First-principles data

When Ti6SeO5 in P-62m is calculated with BEEF-vdW, the energy of mixing from TiO and TiSe in the P-6m2 structure is 220.0 meV/atom.